Computed values

Crystal	Theory	Energy per unit interface area [J/m2]
CdTe(001) with an Os overlayer	r2SCAN	2.66
Sc on GaP(110)	r2SCAN	-2.86
Si(001) with a Zr overlayer	r2SCAN	-3.03
SiGe(001) with a Ti overlayer	r2SCAN	-1.18